Within HSE06, a Si dangling bond (backed by two Si and one O) with added H near the interface of Al-doped HfO2/SiO2 on Si(001) (0.6 Å into the Si from interface 1, the upper (001) face of Si against SiO2) (remark: one site in one model; a lower structure may be missing; this method missed its lab check) is found to have a binding energy (positive if bound) relative to a free H atom (charge 0 before and after) of 3.64 eV, a binding energy (positive if bound) relative to a free H atom (Fermi level at the VBM of Si) of 3.34 eV, a binding energy (positive if bound) relative to a free H atom (Fermi level at mid-gap of Si) of 3.64 eV and a binding energy (positive if bound) relative to a free H atom (Fermi level at the CBM of Si) of 3.64 eV.

Pt on Si's site with added H near the interface of SiO2 on Si0.75Ge0.25(001) strained to Si (3.4 Å into the Si0.75Ge0.25 from interface 1) was studied in HSE06 (remark: one site in one model; not checked against measurements), where its binding energy (positive if bound) relative to a free H atom (Fermi level at the CBM of Si0.75Ge0.25) equals 2.63 eV.

C replacing O, plus added H, near the interface of an amorphous HfO$_{2}$ layer on amorphous In$_{3}$GaZn$_{2}$O$_{8}$ (2.5 Å into the amorphous In3GaZn2O8 from interface 1) was studied in HISS (remark: one site in one model; includes a wider rearrangement of the stack; its depth differs with its charge; the passivant doesn't stay bonded at the defect; not checked against measurements), where its binding energy (positive if bound) relative to a free H atom (charge +4 before and after) equals 2.11 eV, its binding energy (positive if bound) relative to a free H atom (charge +3 before and after) equals 3.53 eV, its binding energy (positive if bound) relative to a free H atom (Fermi level at the VBM of amorphous In3GaZn2O8) equals 4.25 eV, its binding energy (positive if bound) relative to a free H atom (Fermi level at mid-gap of amorphous In3GaZn2O8) equals 2.66 eV and its binding energy (positive if bound) relative to a free H atom (Fermi level at the CBM of amorphous In3GaZn2O8) equals 2.73 eV.

Within HISS, O-deficient site (V_O) with added H close to the a-HfO$_{2}$/a-SiO$_{2}$ interface (0.8 Å into the amorphous SiO2 from interface 1) (remark: one site in one model; not checked against measurements) is found to have a binding energy (positive if bound) relative to a free H atom (charge +1 before and after) of 3.50 eV, a binding energy (positive if bound) relative to a free H atom (charge 0 before and after) of 0.34 eV and a binding energy (positive if bound) relative to a free H atom (Fermi level at mid-gap of amorphous HfO2) of 2.38 eV.

Within HISS, an N dangling bond (backed by two Si) with added H near the interface of SiO2 on Si3N4 (model 2) (1.6 Å into the amorphous Si3N4 from interface 2) (remark: one site in one model; a lower structure may be missing; not checked against measurements) is found to have a binding energy (positive if bound) relative to a free H atom (charge 0 before and after) of 4.99 eV, a binding energy (positive if bound) relative to a free H atom (Fermi level at mid-gap of amorphous Si3N4) of 4.00 eV and a binding energy (positive if bound) relative to a free H atom (Fermi level at the CBM of amorphous Si3N4) of 1.36 eV.

a •N≡Si2Ga dangling bond with an added H, near the interface of Si$_{3}$N$_{4}$ on polar-face GaN (1.4 Å into the amorphous Si3N4 from interface 1, the Ga face, (0001), of GaN against Si3N4) was studied in HISS (remark: one site in one model; the carrier is trapped on other atoms nearby; a lower structure may be missing; a form with H as a separate proton is probably lower; not checked against measurements), where its binding energy (positive if bound) relative to a free H atom (charge 0 before and after) equals 4.21 eV and its binding energy (positive if bound) relative to a free H atom (Fermi level at the VBM of GaN) equals 4.21 eV.

Within HSE06, substitutional B on the Si sublattice with added H, close to the interface of SiO$_{2}$ on Si(001) (model 2) (0.6 Å into the amorphous SiO2 from interface 1) (remark: one site in one model; not checked against measurements) is found to have a binding energy (positive if bound) relative to a free H atom (charge +1 before and after) of 1.32 eV, a binding energy (positive if bound) relative to a free H atom (charge 0 before and after) of 3.07 eV, a binding energy (positive if bound) relative to a free H atom (Fermi level at the VBM of Si) of 2.80 eV, a binding energy (positive if bound) relative to a free H atom (Fermi level at mid-gap of Si) of 3.07 eV and a binding energy (positive if bound) relative to a free H atom (Fermi level at the CBM of Si) of 2.88 eV.

Within r2SCAN, an O vacancy with added H near the HfO$_{2}$/Ge(001) interface (0.4 Å into the amorphous HfO2 from interface 1, the upper (001) face of Ge against HfO2) (remark: one site in one model; includes a wider rearrangement of the stack; the passivant doesn't stay bonded at the defect; not checked against measurements) is found to have a binding energy (positive if bound) relative to a free H atom (charge -1 before and after) of 3.09 eV.

a Si vacancy with added H near the interface of Si$_{3}$N$_{4}$ on Si(001) (3.8 Å into the Si from interface 1) was studied in HISS (remark: one site in one model; the defect moves or rebonds away from this site; includes a wider rearrangement of the stack; the carrier is trapped on other atoms nearby; not checked against measurements), where its binding energy (positive if bound) relative to a free H atom (charge 0 before and after) equals 2.38 eV.

a dangling bond on a Ge atom bonded to three O, with H added, near the interface of GeO$_{2}$ on Ge(001) (3.6 Å into the amorphous GeO2 from interface 2) was studied in HISS (remark: one site in one model; a lower structure may be missing; not checked against measurements), where its binding energy (positive if bound) relative to a free H atom (Fermi level at the VBM of Ge) equals 3.56 eV and its binding energy (positive if bound) relative to a free H atom (Fermi level at the CBM of Ge) equals 3.66 eV.

near-interfacial V_O defect with one H atom added, a-SiO$_{2}$ on a-InGaZnO$_{4}$, model #2 (0.4 Å into the amorphous SiO2 from interface 1) was studied in r2SCAN (remark: one site in one model; not checked against measurements), where its binding energy (positive if bound) relative to a free H atom (charge -1 before and after) equals 2.89 eV.

O-deficient site (V_O) with added H close to the a-Al$_{2}$O$_{3}$/a-InGaZnO$_{4}$ interface (2.5 Å into the amorphous InGaZnO4 from interface 2) was studied in r2SCAN (remark: one site in one model; the defect moves or rebonds away from this site; a lower state of another sort isn't counted; a lower structure may be missing; the passivant doesn't stay bonded at the defect; includes a wider rearrangement of the stack; not checked against measurements), where its binding energy (positive if bound) relative to a free H atom (Fermi level at the VBM of amorphous InGaZnO4) equals 4.18 eV, its binding energy (positive if bound) relative to a free H atom (Fermi level at mid-gap of amorphous InGaZnO4) equals 3.43 eV and its binding energy (positive if bound) relative to a free H atom (Fermi level at the CBM of amorphous InGaZnO4) equals 2.67 eV.

Within HISS, V_N + H near the Al$_{2}$SiO$_{5}$/GaN(0001) interface (1.5 Å into the GaN from interface 1, the Ga face, (0001), of GaN against Al2SiO5) (remark: one site in one model; includes a wider rearrangement of the stack; its depth differs with its charge; not checked against measurements) is found to have a binding energy (positive if bound) relative to a free H atom (charge -1 before and after) of 1.95 eV and a binding energy (positive if bound) relative to a free H atom (charge -2 before and after) of 2.74 eV.

Within HISS, N replacing O, plus added H, near the interface of an amorphous Al$_{2}$O$_{3}$ layer on amorphous InGa$_{3}$Zn$_{2}$O$_{8}$ (0.2 Å into the amorphous InGa3Zn2O8 from interface 1) (remark: one site in one model; a nearby site is lower; a lower state of another sort isn't counted; includes a wider rearrangement of the stack; the passivant doesn't stay bonded at the defect; its depth differs with its charge; not checked against measurements) is found to have a binding energy (positive if bound) relative to a free H atom (charge +3 before and after) of 3.80 eV.

Within HSE06, a V_O–H complex near the a-Al$_{2}$O$_{3}$/β-Ga$_{2}$O$_{3}$(-201) interface (3.1 Å into the amorphous Al2O3 from interface 1) (remark: one site in one model; a lower structure may be missing; not checked against measurements) is found to have a binding energy (positive if bound) relative to a free H atom (Fermi level at the CBM of β-Ga2O3) of 2.91 eV.

a •N≡Si2Ga dangling bond with an added H, near the interface of Si$_{3}$N$_{4}$ on polar-face Al$_{0.25}$Ga$_{0.75}$N (1.3 Å into the amorphous Si3N4 from interface 1, the metal face, (0001), of Al0.25Ga0.75N against Si3N4) was studied in HSE06 (remark: one site in one model; a lower structure may be missing; not checked against measurements), where its binding energy (positive if bound) relative to a free H atom (Fermi level at mid-gap of Al0.25Ga0.75N) equals 3.88 eV and its binding energy (positive if bound) relative to a free H atom (Fermi level at the CBM of Al0.25Ga0.75N) equals 2.02 eV.

Within HSE06, Ge on Ga's site with added H near the interface of Al2O3 on GaN(0001) (3.5 Å into the GaN from interface 1, the Ga face, (0001), of GaN against Al2O3) (remark: one site in one model; not checked against measurements) is found to have a binding energy (positive if bound) relative to a free H atom (charge +1 before and after) of -0.34 eV and a binding energy (positive if bound) relative to a free H atom (Fermi level at the CBM of GaN) of 1.30 eV.

Within r2SCAN, a near-interface V_As plus H for Al$_{2}$O$_{3}$ on Ga-terminated GaAs(001) (1.7 Å into the GaAs from interface 1, the upper cation-terminated (001) face of GaAs against Al2O3) (remark: one site in one model; includes a wider rearrangement of the stack; the passivant doesn't stay bonded at the defect; its depth differs with its charge; not checked against measurements) is found to have a binding energy (positive if bound) relative to a free H atom (Fermi level at the CBM of GaAs) of 2.95 eV.

a Zn vacancy with added H near the interface of amorphous Al2O3 on ZnO(11-20) (2.3 Å into the ZnO from interface 1) was studied in HISS (remark: one site in one model; not checked against measurements), where its binding energy (positive if bound) relative to a free H atom (charge +1 before and after) equals 4.83 eV, its binding energy (positive if bound) relative to a free H atom (charge 0 before and after) equals 5.42 eV, its binding energy (positive if bound) relative to a free H atom (charge -1 before and after) equals 5.44 eV, its binding energy (positive if bound) relative to a free H atom (Fermi level at mid-gap of ZnO) equals 5.41 eV and its binding energy (positive if bound) relative to a free H atom (Fermi level at the CBM of ZnO) equals 3.71 eV.

Within r2SCAN, an O vacancy with added H near the interface of amorphous Al2O3 on amorphous SiO2 (1.2 Å into the amorphous Al2O3 from interface 2) (remark: one site in one model; a lower structure may be missing; not checked against measurements) is found to have a binding energy (positive if bound) relative to a free H atom (Fermi level at mid-gap of amorphous Al2O3) of 2.97 eV.

Within HISS, the Ga vacancy-H complex in the near-interface region of Al$_{2}$O$_{3}$ on As-terminated (001) In$_{0.5}$Ga$_{0.5}$As (5.4 Å into the In0.5Ga0.5As from interface 1, the upper As-terminated (001) face of In0.5Ga0.5As against Al2O3) (remark: one site in one model; the defect moves or rebonds away from this site; not checked against measurements) is found to have a binding energy (positive if bound) relative to a free H atom (Fermi level at mid-gap of In0.5Ga0.5As) of 2.17 eV.

an O vacancy with added H near the interface of amorphous Al2O3 on SnO(001) (2.7 Å into the SnO from interface 1) was studied in HSE06+D3(BJ) (remark: one site in one model; includes a wider rearrangement of the stack; the passivant doesn't stay bonded at the defect; not checked against measurements), where its binding energy (positive if bound) relative to a free H atom (charge +2 before and after) equals 2.09 eV.

(V_O + H) near the interface of polar-oriented GaN with overlying SiO$_{2}$ (1.4 Å into the amorphous SiO2 from interface 2, the N face, (000-1), of GaN against SiO2) was studied in r2SCAN (remark: one site in one model; includes a wider rearrangement of the stack; the passivant doesn't stay bonded at the defect; a nearby site is lower; a lower state of another sort isn't counted; not checked against measurements), where its binding energy (positive if bound) relative to a free H atom (charge +2 before and after) equals 1.14 eV, its binding energy (positive if bound) relative to a free H atom (Fermi level at the VBM of GaN) equals 3.15 eV and its binding energy (positive if bound) relative to a free H atom (Fermi level at mid-gap of GaN) equals 1.97 eV.

Within HISS, W on Ga's site with added H near the interface of amorphous SiO2 on β-Ga2O3(-201) (2.6 Å into the β-Ga2O3 from interface 1) (remark: one site in one model; includes a wider rearrangement of the stack; its depth differs with its charge; not checked against measurements) is found to have a binding energy (positive if bound) relative to a free H atom (charge +1 before and after) of 1.72 eV.

Within r2SCAN, substitutional N at the O site with added H near the interface between amorphous Al$_{2}$O$_{3}$ and bixbyite In$_{2}$O$_{3}$(001) (2.5 Å into the bixbyite In2O3 from interface 1) (remark: one site in one model; includes a wider rearrangement of the stack; the passivant doesn't stay bonded at the defect; not checked against measurements) is found to have a binding energy (positive if bound) relative to a free H atom (charge +3 before and after) of 2.79 eV.

Within HSE06, a complex of hydrogen with silicon-site phosphorus close to where Si$_{4}$O$_{5}$N$_{2}$ meets (001)-oriented Si (1.0 Å into the Si from interface 1) (remark: one site in one model; not checked against measurements) is found to have a binding energy (positive if bound) relative to a free H atom (charge +1 before and after) of 1.70 eV, a binding energy (positive if bound) relative to a free H atom (charge 0 before and after) of 3.03 eV, a binding energy (positive if bound) relative to a free H atom (Fermi level at the VBM of Si) of 2.05 eV, a binding energy (positive if bound) relative to a free H atom (Fermi level at mid-gap of Si) of 2.41 eV and a binding energy (positive if bound) relative to a free H atom (Fermi level at the CBM of Si) of 2.97 eV.

H-decorated C_Si near the interface of SiO$_{2}$ on 4H-SiC(11-20) (0.9 Å into the 4H-SiC from interface 1) was studied in r2SCAN (remark: one site in one model; not checked against measurements), where its binding energy (positive if bound) relative to a free H atom (charge +1 before and after) equals 4.27 eV, its binding energy (positive if bound) relative to a free H atom (charge -1 before and after) equals 3.77 eV, its binding energy (positive if bound) relative to a free H atom (Fermi level at the VBM of 4H-SiC) equals 3.77 eV, its binding energy (positive if bound) relative to a free H atom (Fermi level at mid-gap of 4H-SiC) equals 2.59 eV and its binding energy (positive if bound) relative to a free H atom (Fermi level at the CBM of 4H-SiC) equals 3.77 eV.